RbSrNb₂O₆ (P4/mmm); DFT-r2SCAN; magnetic moment 0.00 μB/atom
Sm₅Pt₂Te₂ (Cmce); DFT-r2SCAN (remark: 4f moments left out); magnetic moment 0.00 μB/atom
La₃PbO (Pm3̄m); DFT-r2SCAN; magnetic moment 0.00 μB/atom
TmMg₃Au₂ (Pmc2₁); DFT-r2SCAN (remark: 4f moments left out); magnetic moment 0.00 μB/atom
FeCo₅ (Cmmm); DFT-r2SCAN; magnetic moment 1.97 μB/atom
β-GaS (P63/mmc); HSE06+D3; magnetic moment 0.00 μB/atom
Cu₃TiTe₄ (P4̄3m); r²SCAN+rVV10; magnetic moment 0.00 μB/atom
Ga2SiS (I-42d); DFT-r2SCAN; magnetic moment 0.00 μB/atom
Y₂Cr₃O₁₂ (Fddd); r²SCAN+U; magnetic moment 0.00 μB/atom
LaCu9Ga2 (I41/amd); DFT-r2SCAN; magnetic moment 0.00 μB/atom
Ca3Cu4Zn4 (I-43m); DFT-r2SCAN; magnetic moment 0.00 μB/atom
K₆ZnSe₄ (P6₃mc); DFT-r2SCAN; magnetic moment 0.00 μB/atom
rhombohedral Bi (R-3m); r²SCAN+rVV10; magnetic moment 0.00 μB/atom
Zr₃TiO₈ (I4̄2m); r²SCANh; magnetic moment 0.00 μB/atom
SrPdIn₄ (Cmcm); DFT-r2SCAN; magnetic moment 0.00 μB/atom
Al₄B₆O₁₅ (R3); DFT-r2SCAN; magnetic moment 0.00 μB/atom